Simulation summary

Sr(NH3)2Br2 (C2/m, monoclinic)
functional: r2SCAN+rVV10
energy above hull (E_hull): 0.0 meV atom⁻¹
atomisation energy per atom: 3.54 eV atom⁻¹
calculated density: 2.53 g/cm3

Gd3ONSe2 (C2/m, monoclinic)
functional: r2SCAN
energy above hull (E_hull): 1 meV atom⁻¹
atomisation energy per atom: 6.04 eV atom⁻¹
calculated density: 7.30 g/cm3